First-principles data

Formula & Space group & Functional & Remark & Highest Γ-point phonon frequency [cm⁻¹] \\
\hline
BaCaGeO4 & P21/m & r²SCAN & has imaginary modes; without LO-TO splitting & 782 \\